Calculated properties

At the r2SCAN meta-GGA level, TaAl2 (space group Pnma) shows an elongation of the equilibrium crystal shape of 1.08, an ECS flatness of 1.02, a Wulff area ratio A_{hkl}/A_total for the dominant form of 47 %, a weighted surface energy of the Wulff shape of 1.744 J m-2, a formation energy of a 5 nm nanoparticle of -0.083 eV per atom and a sphericity of the equilibrium crystal shape of 0.90.
At the r2SCAN meta-GGA level, W2BeB (space group Amm2) shows an elongation of the equilibrium crystal shape of 1.01, an ECS flatness of 1.02, a Wulff area ratio A_{hkl}/A_total for the dominant form of 48 %, a weighted surface energy of the Wulff shape of 3.327 J m-2, a formation energy of a 5 nm nanoparticle of -0.092 eV per atom and a sphericity of the equilibrium crystal shape of 0.94.
At the r2SCAN+rVV10 level, PrNiIn4 (space group Cmcm) shows an elongation of the equilibrium crystal shape of 1.02, an ECS flatness of 1.04, a Wulff area ratio A_{hkl}/A_total for the dominant form of 42 %, a weighted surface energy of the Wulff shape of 1.08 J m-2, a formation energy of a 5 nm nanoparticle of -0.293 eV per atom and a sphericity of the equilibrium crystal shape of 0.95.
At the r2SCAN+rVV10 level, ErHg2Sn (space group P4/mmm) shows an elongation of the equilibrium crystal shape of 1, an ECS flatness of 1.065, a Wulff area ratio A_{hkl}/A_total for the dominant form of 34 %, a weighted surface energy of the Wulff shape of 0.99 J m-2, a formation energy of a 5 nm nanoparticle of -0.291 eV per atom and a sphericity of the equilibrium crystal shape of 0.96.
According to r2SCAN+rVV10, LiZn2GaSe4 (space group I-42m) has an elongation of the equilibrium crystal shape of 1.01, an ECS flatness of 1, a Wulff area ratio A_{hkl}/A_total for the dominant form of 56 %, a weighted surface energy of the Wulff shape of 0.58 J m-2, a formation energy of a 5 nm nanoparticle of -0.826 eV per atom and a sphericity of the equilibrium crystal shape of 0.925.
At the r2SCAN+rVV10 level, TaNb (space group Cmmm) shows an elongation of the equilibrium crystal shape of 1, an ECS flatness of 1.01, a weighted surface energy of the Wulff shape of 2.751 J m-2, a formation energy of a 5 nm nanoparticle of 0.390 eV per atom and a sphericity of the equilibrium crystal shape of 0.95.
According to r2SCAN meta-GGA, HfZrO4 (space group P21/c) has an elongation of the equilibrium crystal shape of 1.2, an ECS flatness of 1, a Wulff area ratio A_{hkl}/A_total for the dominant form of 33 %, a weighted surface energy of the Wulff shape of 1.44 J m-2, a formation energy of a 5 nm nanoparticle of -3.573 eV per atom and a sphericity of the equilibrium crystal shape of 0.93.
According to r2SCAN+U, MnGeO3 (space group C2/c) has an elongation of the equilibrium crystal shape of 1.268, an ECS flatness of 1.18, a Wulff area ratio A_{hkl}/A_total for the dominant form of 44 %, a weighted surface energy of the Wulff shape of 0.86 J m-2, a formation energy of a 5 nm nanoparticle of -1.910 eV per atom and a sphericity of the equilibrium crystal shape of 0.89.
At the r2SCAN meta-GGA level, L12 TiCo3 (space group Pm-3m) shows an elongation of the equilibrium crystal shape of 1, an ECS flatness of 1, a Wulff area ratio A_{hkl}/A_total for the dominant form of 35 %, a weighted surface energy of the Wulff shape of 2.521 J m-2, a formation energy of a 5 nm nanoparticle of 0.064 eV per atom and a sphericity of the equilibrium crystal shape of 0.97.
According to r2SCAN meta-GGA, ZrReSi (space group P-62m) has an elongation of the equilibrium crystal shape of 1, an ECS flatness of 1.08, a Wulff area ratio A_{hkl}/A_total for the dominant form of 48 %, a weighted surface energy of the Wulff shape of 2.758 J m-2, a formation energy of a 5 nm nanoparticle of -0.491 eV per atom and a sphericity of the equilibrium crystal shape of 0.97.
According to r2SCAN meta-GGA, Pd5Te6 (space group C2/m) (remark: with most of the surface rearranged) has an elongation of the equilibrium crystal shape of 1.11, a Wulff area ratio A_{hkl}/A_total for the dominant form of 31 % and a sphericity of the equilibrium crystal shape of 0.91.
At the r2SCAN+rVV10 level, LiSb2Te4 (space group R-3m) shows an elongation of the equilibrium crystal shape of 1, an ECS flatness of 2.07, a Wulff area ratio A_{hkl}/A_total for the dominant form of 45 %, a weighted surface energy of the Wulff shape of 0.29 J m-2, a formation energy of a 5 nm nanoparticle of -0.241 eV per atom and a sphericity of the equilibrium crystal shape of 0.84.